{"compound": "reaction Ru(EtCp)2* → Ru(cyclo[C(CH2CH3)CCHCHCH])(EtCp)* + H* on Ru(10-15) precovered with 11.8 H per nm²", "system": "slab area 1.69 × 10⁻¹⁴ cm² per cell", "method": "optB88-vdW//rev-vdW-DF2", "remark": "the same calculation in rev-vdW-DF2 missed its lab check on clean surfaces' barriers", "ETS − E(gas-phase reactant) [eV]": -0.52, "transition-state destabilization relative to the clean surface, both energies referenced to the gas (positive = less stable) [eV]": 1.89}
{"compound": "Ga dangling bond (backed by two As and one O) with added O near the interface of Al2O3 on cation-terminated In0.5Ga0.5As(001)", "system": "0.4 Å from interface 1 into the In0.5Ga0.5As, whose upper (001) face is cation-terminated and abuts Al2O3", "method": "HISS", "remark": "one site in one model; the site was built around H, so may be tight; a lower structure may be missing; the passivant also bonds to other atoms; not checked against measurements", "energy of reaction for passivation, with the atomic chemical potential fixed by O2 molecules and EF at the centre of the In0.5Ga0.5As band gap (negative if energy is released) [eV]": -2.09, "passivation reaction energy (negative if exothermic) from H2O, releasing H2 (Fermi level at mid-gap of In0.5Ga0.5As) [eV]": 0.67}
{"compound": "monoclinic hafnium dioxide", "system": "lutetium-on-hafnium substitution (LuHf), charge 0, spin 1/2, about C1 symmetry, nucleus: O with 2 Hf at 2.00 to 2.09 Å and 1 Lu at 2.14 Å, 2.86 Å from the atom with the most spin", "method": "DFT-HSE06", "remark": "a lower, rearranged state exists", "principal component of A(¹⁷O) with the smallest absolute value [MHz]": -0.07, "¹⁷O HFC principal value Aii (second largest in magnitude) [MHz]": -0.18, "oxygen-17 hyperfine interaction tensor eigenvalue farthest from zero [MHz]": -12.8, "core-polarisation term of the isotropic ¹⁷O HFCC [MHz]": 3.37}
{"compound": "phosphorus-doped oxide (PSG) with 1 P per 8 Si (Si32P4O74 cell)", "system": "reaction Si-O + H2S → Si-SH + H-O of one molecule with one Si-O bond, single typical site: bond length 1.62 Å, Si under attack with 4 O neighbors, departing O with 2 Si neighbors and a bond angle of 141°", "method": "r2SCAN+rVV10", "remark": "the glass is a bond-switching model; other bonds change too", "zero-point energy correction to the transition-state energy relative to the free gas and the empty glass [eV]": 0.01, "ZPE(products) − ZPE(free reactant molecule) − ZPE(empty glass) [eV]": 0.12}